Calculated properties

Formula & Space group & System & Method & Remark & Result \\
\hline
amorphous In-Ga-Zn-O (In:Ga:Zn = 2:3:1) & - & Ga atom (neighbours O at 1.86, 1.89, 1.93 and 2.17 Å; H at 1.65 Å; nearest metal Ga at 3.16 Å; 1.65 Å from the defect) at an O vacancy holding one H (charge 0; as H on metal; the missing O was bonded to 2 In and 2 Ga; nearest metals Ga at 2.0 Å, Ga at 2.0 Å, In at 2.5 Å, In at 2.5 Å and In at 3.5 Å) & r²SCAN & a learned potential made the glass; this form is never the stable one in HSE06 & s-orbital spin population in the atom's PAW sphere 0.016 electrons; np↑ − np↓ within the atomic PAW sphere 0.020 electrons; d spin density integrated over the atom's PAW sphere 0.003 electrons \\
amorphous Ga-Zn oxide (Ga:Zn = 5:1) & - & Ga atom (bonded to 4 O; to 5 O without the defect; 3.76 Å from the defect) at an O vacancy holding two H (charge 0; as two H on metals; the missing O was bonded to 3 Ga; nearest metals Ga at 1.7 Å, Ga at 1.9 Å, Ga at 2.0 Å, Ga at 3.2 Å and Zn at 3.2 Å) & LAK on r2SCAN geometries & such values missed their lab check; a learned potential made the glass; includes a lasting rearrangement of the glass & C_Q (e²qQ/h) of ⁷¹Ga 13.3 MHz \\
4H-SiC & P6₃mc & Os-on-Si substitution, 4H polytype, charge +1, spin 1/2, on the quasi-cubic site of Si, about Cs symmetry, nucleus: Si with 4 C at 1.87 to 1.90 Å, 3.14 Å from the atom with the most spin, mean of 2 alike & PBEsol on HSE06 geometries & the isotropic part lacks core polarization & ²⁹Si Fermi contact term -24.9 MHz; anisotropic ²⁹Si hyperfine constant b (A∥ = a + 2b) -3.47 MHz \\
zinc-blende InSb & F-43m & Ca on In's site & r2SCAN+rVV10 with HSE06 band edges & this method missed its lab check & max. stable charge state q 0.00 e; q_min (lowest stable charge state) -1 e \\
vapor-phase conversion of WHCl₄ and SiH₄ into WH₂Cl₃ and SiH₃Cl by exchange of ligands & - & - & ωB97X-D3(BJ) & - & bond length r(W–Cl) (reactant 1, reacting bond) 2.25 Å; Mayer bond order (MBO) of the reactive W–Cl bond in the first reactant 1.18; Hirshfeld partial charge on the W atom of the first reactant 0.49 e; length of the reacting Si–H bond in the second reactant 1.48 Å; Mayer bond order of the reacting Si-H bond in the second reactant 0.96; Hirshfeld atomic charge q(Si) in the second reactant 0.29 e \\
gaseous GeCl3(NC4H8) & - & name: trichloro(pyrrolidino)germane & binary-encounter-Bethe (BEB) theory on G0W0 levels//ωB97X-D3(BJ) & not checked against measurements & k_ion (Maxwellian electrons, kBT = 2 eV) 4.7e-16 m³/s; k_ion (Maxwellian electrons, kBT = 3 eV) 4.4e-15 m³/s; k_ion (Maxwellian electrons, kBT = 5 eV) 3.2e-14 m³/s; k_ion (Maxwellian electrons, kBT = 10 eV) 1.8e-13 m³/s \\
diamond-cubic Ge & - & lattice vacancy paired with an interstitial Li atom, net spin 1 μB at charge -2 and 0 μB at charge -3 & DD-r2SCAN & such values missed their lab check & effective phonon energy at charge -2, -2/-3 configuration coordinate 11 meV; relaxation energy in charge state -3, from the equilibrium geometry of charge state -2 0.22 eV; Huang–Rhys factor in charge state -3, starting from the geometry of charge state -2 15; effective phonon energy at charge -3, -2/-3 configuration coordinate 15 meV \\
intermetallic RuAl & Pm3̄m & La-on-Al substitution & PBEsol on r2SCAN geometries & not checked against measurements & dissolution energy of La with elemental bulk La and Al as reference states 2.61 eV \\
amorphous Ga-Zn-O with Ga:Zn = 2:1 & - & O atom (bonded to 2 Ga and 1 Zn; to 2 Ga and 2 Zn without the defect; 2.56 Å from the defect) at an O vacancy (charge 0; the missing O was bonded to 3 Ga; nearest metals Ga at 1.4 Å, Ga at 1.5 Å, Ga at 2.8 Å, Ga at 3.4 Å and Ga at 3.6 Å) & HSE06 on r2SCAN geometries & such values missed their lab check; a learned potential made the glass; includes a lasting rearrangement of the glass & nuclear quadrupole coupling constant C_Q of ¹⁷O 3.38 MHz \\
monoclinic HfO₂(1̄11) hydroxylated to 2.3 bridged and 2.3 terminal OH groups/nm² & - & N atom (in C16H40N4Ta; bonded to 2 C and Ta; one of 2 alike) of reacted Ta(NtBu)(NEt2)3 (turned into C16H40N4Ta (with H from the slab, on O)), coverage 0.57 per nm² & r2SCAN ΔSCF on r2SCAN+rVV10 geometries & not checked against measurements; other products may be lower & N 1s binding energy shift with respect to N bonded to 2 C and Ta in gas-phase TBTDET -0.23 eV; initial-state part of the N 1s shift (relative to N bonded to 2 C and Ta in gaseous Ta(NtBu)(NEt2)3) 0.61 eV; final-state (screening) part of the N 1s shift (relative to N bonded to 2 C and Ta in gaseous Ta(NtBu)(NEt2)3) -0.84 eV \\
the reaction SiH3CH3* → CH3* + SiH3* on Si-terminated TaSi2(10-12) precovered with 7.9 CH3 per nm² & - & 1.53 nm² cell & rev-vdW-DF2 & this method missed its lab check on clean surfaces' barriers; the layer has a lower arrangement that the search missed; the barrier may be too high, as the path starts above the reactants' lowest state; the surface itself rearranges; counts from the reactant's rearranged layer; the top may be too high, as its layer is in a higher form than the reactant's; further bonds break past the saddle & TS energy vs. gas-phase reactant 2.05 eV \\
HfO₂ (polar orthorhombic Pca2₁) doped with Gd on 6.25% of the cation sublattice and charge-balanced by vacancies on 1.56% of O sites & - & (111) film at 0% biaxial strain, one quasi-random Hf30Gd2O63 cell, uniform polarization reversal with oxygen crossing the cation planes, through Pbcm & HSE06 on r2SCAN+rVV10 geometries & 4f levels left out & calculated band gap Eg (at the transition state) 4.90 eV \\
a shorted capacitor of tetragonal (P4mm) PbZr0.5Ti0.5O3 (001) between Cr(001) electrodes & - & 16 cation planes thick, ending in (Zr,Ti)O2 below and PbO above, ordered alloy, bcc Cr strained to fit the film, abrupt single-domain model, polarized toward the top interface, planes counted from the interface that the polarization points away from & r2SCAN+rVV10 & not checked against measurements & polar cation–anion off-centring along the film normal in cation layer 1 0.38 Å; polar cation–anion off-centring along the film normal in cation layer 2 0.47 Å; polar cation–anion off-centring along the film normal in cation layer 3 0.36 Å; polar cation–anion off-centring along the film normal in cation layer 4 0.48 Å; polar cation–anion off-centring along the film normal in cation layer 5 0.36 Å; polar cation–anion off-centring along the film normal in cation layer 6 0.48 Å \\
amorphous Ga-Zn oxide (Ga:Zn = 1:1) & - & Ga atom (bonded to 4 O; 3.90 Å from the defect) at interstitial H (charge -1; as a hydroxyl; nearest metals Zn at 2.2 Å, Zn at 2.3 Å, Ga at 2.4 Å, Ga at 2.5 Å and Zn at 2.6 Å) & r²SCAN & such values missed their lab check; a learned potential made the glass; metals trap two of the electrons; includes a lasting rearrangement of the glass & C_Q (e²qQ/h) of ⁷¹Ga 17.8 MHz; electric-field-gradient (EFG) asymmetry η 0.60 \\
the aqueous cleavage of the Si-Br bond of Si(SiH3)3-Br (a cluster model of silicon after a halogen's etch) by OH⁻ & - & 6 further explicit waters, etchant at 1 mol/L, direct path with no adduct & ωB97M-V/SMD//B3LYP-D4 & this method missed its lab check; rough, as its top isn't a saddle & Δ‡G at 25 °C (greatest increase from the reactants or any preceding local minimum) 29.8 kJ mol⁻¹; decadic logarithm of the Eyring–Polanyi rate per bond in s⁻¹ at 25 °C with etchant at 1 mol dm⁻³ 7.6; log10 k_Eyring (second order, per bond, k in L mol⁻¹ s⁻¹, dilute limit, 25 °C) 7.6 \\
orthorhombic antipolar ZrO₂ (space group No. 61, Pbca) containing holmium on 6.25% of its cation sites and charge-balancing oxygen vacancies on 1.56% of its O sites & - & stress-free, one quasi-random Zr30Ho2O63 cell & HSE06 on r2SCAN+rVV10 geometries & not checked against measurements; 4f levels left out & calculated band gap Eg (counting any defect levels) 4.91 eV \\
monoclinic HfO2(001) on amorphous SiO2 & - & O atom (bonded to 3 Si at 1.79 to 1.84 Å; 3.9 Å from the defect's centre; 4.8 Å into the amorphous SiO2 from the other interface) at an O vacancy (charge +2; 6.2 Å into the amorphous SiO2 from the interface) in a stack & r2SCAN ΔSCF on HSE06 geometries & atoms' shifts narrowly missed their lab check; one small model of the interface; includes a wider rearrangement of the stack; not converged with the cell's size; includes this model's interface dipole & O 1s CLS vs. the average BE in the defect-free m-HfO₂ interior 4.28 eV \\
product complex for the gas-phase ligand-exchange reaction Ta(CH₃)₃Cl₂ + AlCl₃ → Ta(CH₃)₂Cl₃ + Al(CH₃)Cl₂ & - & singlet & ωB97M-V//ωB97X-D3(BJ) & not checked against measurements & enthalpy relative to the separated reactants at 298 K -83.6 kJ mol⁻¹ \\
polar Pca2_1 Hf₀.₅Zr₀.₅O₂(001) slab between the O faces of two IrO₂(100) electrodes shorted together & - & 8 cation planes thick, ordered alloy, rutile IrO2 strained to fit the film, abrupt single-domain model, polarization counted from cubic fluorite, with 1/2 N added for each outermost cation at its top interface & RPBE on r2SCAN+rVV10 geometries & not checked against measurements; an electrode reconstructed & ferroelectric modulation of the two-interface mean electron barrier (P↑ minus P↓) 0.80 eV; energy per unit area for upward polarization relative to downward -0.12 J m-2 \\
single Cu adatom on Au(111) with both in-plane lattice constants reduced by 1.5% & - & - & PBEsol & not checked against measurements & Ea for hopping along the fast-diffusion direction 0.124 eV \\
amorphous In-Zn-O with In:Zn = 1:2 & - & In atom (bonded to 5 O at 2.08 to 2.20 Å), defect-free, quenched sample 6 & LAK on r2SCAN geometries & such values missed their lab check, which had only other elements; a learned potential made the glass; the sign means little, as η is near 1 & C_Q (e²qQ/h) of ¹¹⁵In 178 MHz \\
SiH₃CH₃(ads) → SiH₂CH₃(ads) + H(ads) on Si-terminated CoSi₂(111), CH₂CHCH₂-precovered at 6.3 nm⁻² & - & 1.12 nm² cell & rev-vdW-DF2 & this method missed its lab check on clean surfaces' barriers; the surface itself rearranges; the layer rearranges into a higher form than its reference, and a lower one may exist; the search may have missed a lower arrangement of the layer; no saddle was found on the path & ΔE from the separately adsorbed products to the top of the proposed path 1.53 eV \\
homogeneous gas reaction SnCl₄ + SiCl₃ → SnCl₃ + SiCl₄ (abstraction route) & - & - & transition-state theory with Eckart tunneling on ωB97M-V//ωB97X-D3(BJ) & - & log10 of the per-collision reaction probability at 100 °C in the high-pressure limit -5.9; log10 of the per-collision reaction probability at 200 °C in the high-pressure limit -5.6; log10 of the per-collision reaction probability at 300 °C in the high-pressure limit -5.4; log10 of the per-collision reaction probability at 400 °C in the high-pressure limit -5.3 \\
bare GaN(10-10) & - & band of the symmetric C-H stretch of CH3 bonded to N (2 modes per cell) at the reacting site after the step SiMe3(NMe2) → SiMe3* + NMe2*, 1.0 nm² cell & r2SCAN+rVV10 & the product may have lower forms & mean bond length ⟨r⟩ of the stretching bonds 1.102 Å; Cartesian harmonic force constant k coupling the two atoms along their bond 27.1 eV/Å² \\
gaseous Bi(SH)3 & - & name: tris(sulfanyl)bismuth & binary-encounter-Bethe (BEB) theory on Hartree-Fock orbitals with an ωB97M-V threshold & this method missed its lab check & maximum total electron-impact ionization cross section 16.6 Å² \\
surface-hydroxylated α-Al₂O₃(0001) with bridge-bonded OH at an areal density of 15.3 nm⁻² & - & band of the O-H stretch of weakly hydrogen-bonded OH bonded to two Al (one mode per cell) at the reacting site after the step O-MoCl4* + H2O → O-MoCl3(OH)* + HCl (earlier: MoCl5 binds at O-H and loses Cl as HCl), 1.4 nm² cell & rev-vdW-DF2 & such values missed their lab check in r2SCAN+rVV10; the product may have lower forms & wave number (harmonic) 3670 cm-1 \\
diffusion of the Ir vacancy along the Σ5 (310)[001] symmetric tilt grain boundary in CsCl-type IrAl & - & - & PBEsol & not checked against measurements & E_seg relative to the same defect in bulk IrAl (negative = bound) 0.69 eV \\
intermetallic OsAl & Pm3̄m & freestanding 2.33 nm thick membrane with (110) surface orientation, made, 11 atomic layers, 300 K, current along [1-10] & RPBE on rescaled r2SCAN geometries & not checked against measurements & ballistic conductance per unit width at E − EF = -0.2 eV 28.9 G₀/nm; ballistic conductance per unit width at E − EF = -0.1 eV 28.4 G₀/nm; ballistic conductance per unit width at E − EF = +0.1 eV 27.5 G₀/nm; ballistic conductance per unit width at E − EF = +0.2 eV 25.4 G₀/nm \\
amorphous In-Ga-O with In:Ga = 1:5 & - & O atom (neighbours Ga at 1.88 Å (which has 5 O), Ga at 2.01 Å (5 O), In at 2.23 Å (5 O), In at 2.65 Å (6 O)), defect-free, quenched sample 5, 1 eV broadening, energy scale calibrated to ZnO's measured peak & LAK with a full core hole on r2SCAN geometries & not checked against measurements; a learned potential made the glass & peak absorption cross section at the oxygen K edge (1st peak out of 3) 1.10 Mb; peak absorption cross section at the oxygen K edge (2nd peak out of 3) 0.76 Mb; O K-edge absorption cross section at the 3rd of 3 peaks 0.70 Mb \\
hydroxylated α-cristobalite SiO₂(101) (single silanols, 4.9 OH/nm²) & - & reaction Zn-O-H* + LaCp3 → Zn-O-La(C5H5)2* + CpH (next cycle's ligand exchange; following O-H* + ZnMe2 → O-ZnMe* + CH4 and then O-ZnMe* + H2O → O-Zn(OH)* + CH4; the grafted Zn is bonded to one O and one OH of the surface), 1.63 nm² cell & HSE06-D3(BJ)//r2SCAN+rVV10 & not checked against measurements; other bonds change too & reaction energy after byproduct desorption, relative to the separated reactants -1.11 eV; reaction energy from isolated reactants to adsorbed products (before desorption) -1.82 eV; ΔE_des (gaseous product) 0.71 eV \\
InP(110) clean surface & - & reaction Sb2(g) → Sb2* (adsorption of a growth species), 1.47 nm² cell & ωB97M-V//r2SCAN+rVV10 & not checked against measurements; its electronic state is in doubt & Ead (< 0 for a bound adsorbate) -1.71 eV \\
ordered Mg₀.₅Zn₀.₅O & Pmc2₁ & Ni-on-Zn substitution, an ordered alloy & r2SCAN with HSE06 band edges & this method missed its lab check on levels & no-phonon line energy for electron trapping by the defect in charge state +1 2.08 eV; lattice reorganization energy λ (e⁻ capture, initial q = +1) 0.95 eV; mean energy of the phonons coupled to electron capture by a center of charge +1 66 meV; Huang–Rhys factor (lower bound) for electron capture in the +1 charge state 14.3; classical activation energy for non-radiative electron capture by a centre of charge +1 0.34 eV; photoluminescence linewidth at 300 K for recombination of a conduction-band electron with the defect in charge state +1 0.64 eV \\